At the HSE06 level, H12O2KV3F24 (space group R-3) shows a volume of 14.5 Å³/atom.

According to r²SCAN+rVV10, NiBBi (space group P-1) has a volume of 16.2 Å³/atom.

At the r²SCAN+U level, SnCuO3 (space group P6_3/mmc) shows a volume of 11.3 Å³/atom.

According to a learned potential, on a structure that the potential relaxed and DFT didn't, Sn5Zn6Ag12Te5Se17 (space group I-4m2) has a volume by a learned potential, on a structure that it relaxed and DFT didn't of 27.20 Å³ per atom, a formation energy by a learned potential, on a structure that it relaxed and DFT didn't of -0.331 eV per atom and an energy above rivals by a learned potential, on a structure that it relaxed and DFT didn't of 98 meV per atom.

At the r2SCAN level, ZrSc2MgO6 (space group R3) shows a shear modulus of 86 GPa and a Young's modulus of 222 GPa.

According to r2SCAN, Sn5Fe3La2 (space group Pmmm) has a formation energy of -0.40 eV/atom.

At the r2SCAN level, AlSr2S3 (space group Pc) shows a calculated least direct gap of 2.07 eV.

According to r²SCAN+rVV10, Be2CON2 (space group P6_3/mmc) has a density of 2.32 g/cm³, an energy above competing phases of 88 meV/atom and a cohesive energy of 6.00 eV/atom.

According to r2SCAN, Fe4MnN5 (space group I-4) has a net magnetic moment of 0.00 μB/atom.

According to r²SCAN+rVV10, TaHfCuTe5 (space group C2/m) has a density of 7.75 g/cm³, an energy above competing phases of 25 meV/atom, a cohesive energy of 4.51 eV/atom and a states at Fermi level of 0.17 per eV per atom.

According to r2SCAN, Cr4AlLiS8 (space group F-43m) has a density of 3.30 g/cm³, an energy above competing phases of -17 meV/atom and a cohesive energy of 4.24 eV/atom.

At the r²SCAN+U level, MnRhZrO5 (space group Cc) shows a net magnetic moment of 0.50 μB/atom.